Compound	Space group	Functional	Remark	Energy of mixing ΔE_mix (reference states: Sc4InN5 and Sc4AlN5, both in space group I4/m) [meV/atom]
InAlSc8N10	P4/m	PBE	doubtful: it includes the strain energy of another functional's geometry	10.58